Computed values

AlGa$_3$P$_4$ (P$\bar{4}$3m, no. 215) / MS2 / GaP–AlP mixing energy (F$\bar{4}$3m endmembers as reference): 0.588 meV per atom
Al3GaP4 (P-43m) / PET-MAD-S 1.6 (machine-learned potential) / GaP–AlP mixing energy (F$\bar{4}$3m endmembers as reference): 0.594 meV per atom
AlGaP$_2$ (P$\bar{4}$m2, no. 115) / LDA (remark: doubtful: it includes the strain energy of another functional's geometry) / GaP–AlP mixing energy (F$\bar{4}$3m endmembers as reference): 4.350 meV per atom